compound	space group	system	theory	remark	result
ordered Hf₀.₅Zr₀.₅O₂	Pc	oxygen divacancy (V_O–V_O), on the O site with 2 Hf + 1 Zr neighbours at a mean 2.11 Å and the O site with 2 Hf + 2 Zr neighbours at a mean 2.19 Å, net spin 0 μB at charge -2 and 1 μB at charge -3	DD-r²SCAN	one charge is never the lowest (negative U)	transition level above valence band (-2/-3) 5.73 eV; transition level below conduction band (-2/-3) 0.60 eV
hydroxylated α-Al2O3(0001), with 15.3 bridging OH per nm²	-	reaction Cr(CO)6 → Cr(CO)5* + CO (neutral ligand's displacement), 1.37 nm² cell	rev-vdW-DF2//r²SCAN+rVV10	not checked against measurements	adsorption energy before reaction (negative if bound) -0.37 eV; reaction energy (from the separated reactants to the separated products) 0.68 eV; reaction energy (from the separated reactants to the adsorbed products, before desorption) 0.48 eV; desorption energy of the gaseous product 0.20 eV
alpha-quartz SiO2	P3221	Ga on Si's site next to Mg on Si's site, charge 0, spin 1/2, about C1 symmetry, nucleus: Si with 4 O at 1.56 to 1.66 Å, 4.26 Å from the atom with the most spin	r²SCAN on HSE06 geometries	-	net spin on the atom (in its Voronoi cell) 0.000 electrons
amorphous Ga-Zn mixed oxide with a molar Ga-to-Zn ratio of 1:2	-	Ga atom (neighbours O at 1.82, 1.84 and 1.88 Å; nearest metal Zn at 3.02 Å; 1.88 Å from the defect) with the most spin in its sphere at an O vacancy holding one H (charge 0; as H on metal; the missing O was bonded to 1 Ga and 2 Zn; nearest metals Zn at 1.7 Å, Ga at 1.9 Å, Zn at 2.3 Å, Zn at 3.2 Å and Zn at 3.4 Å)	HSE06 on r²SCAN geometries	not checked against measurements; a learned potential made the glass; it may ionize in a larger cell; this method's Ga and In couplings were 30 to 70% too small in two measured radicals; the isotropic part lacks core polarization; this form is never the stable one in HSE06	isotropic ⁶⁹Ga hyperfine coupling 2075 MHz; principal ⁶⁹Ga hyperfine value (smallest in size) 2000 MHz; principal ⁶⁹Ga hyperfine value (middle in size) 2001 MHz; principal ⁶⁹Ga hyperfine value (largest in size) 2222 MHz